- Na2CaSbH (P4/mmm): r2SCAN+rVV10 conduction-band effective mass 0.46 m_e
- Y6C2I7 (C2/m): r2SCAN+rVV10 transport spin polarization (negative if minority spins dominate) -55 %, rms Fermi velocity 2.78 10⁵ m/s, lowest Drude plasma frequency in any crystal direction 0.41 eV, ρλ product 79.8 10⁻¹⁶ Ω m², best-axis ρλ product 29.7 10⁻¹⁶ Ω m², resistivity times electron mean free path along the axis where the product is largest 648.6 10⁻¹⁶ Ω m²